First-principles data

An In atom (neighbours O at 2.04, 2.06, 2.09, 2.17 and 2.54 Å; nearest metal Ga at 3.10 Å; 2.18 Å from the defect) at an O vacancy (charge +2; the missing O was bonded to 4 In; nearest metals In at 2.1 Å, In at 2.2 Å, In at 2.4 Å, In at 2.7 Å and In at 3.2 Å) in amorphous In-Ga oxide (In:Ga = 2:1) was studied in HSE06 on r²SCAN geometries (remark: such values missed their lab check, which had only other elements; a learned potential made the glass; the sign means little, as η is near 1), where its ¹¹⁵In quadrupolar coupling constant C_Q equals 280 MHz and its EFG tensor asymmetry equals 0.94. Within r²SCAN on PBEsol geometries, hafnium atoms randomly occupying silicon lattice sites in NiSi (nickel monosilicide) (Pnma, #62) (12.0 per 100 lattice sites, or 24% of the Si sites) (remark: the lattice partly rebuilt itself on relaxing; a cell changed shape, which a film might not allow; not fully relaxed) is found to have an approximate Ni share of the projected DOS at the Fermi level of 73 %, an approximate Si share of the projected DOS at the Fermi level of 10 % and an approximate Hf share of the projected DOS at the Fermi level of 17 %. Within ωB97M-V//ωB97X-D3(BJ), the gas-phase dissociation Co(CO)2(NO)(PMe3) → Co(CO)2(NO) + PMe3 (remark: not checked against measurements; spin-contaminated) is found to have a BDE at 0 K of 1.58 eV. The reaction Si-O + H2S → Si-SH + H-O of one molecule with one Si-O bond in Si42C10O64 model of amorphous silicon oxycarbide containing 9 at.% carbon and no hydrogen (at one 1.66 Å bond picked as typical, with the attacked Si bonded to 3 O and 1 C, and the leaving O to 2 Si at an angle of 129° to the bond, at the transition state) was studied in r²SCAN+rVV10 (remark: the glass is a bond-switching model; a higher saddle may lie on the way), where its leaving-group distance d(Si–O_lg) at the attacked Si equals 3.11 Å, its Si–S distance (attacked atom to the molecule's S) equals 2.17 Å, its r(S_mol···H_transferred) equals 1.92 Å and its distance d(O–H) between the leaving and transferred atoms equals 0.98 Å.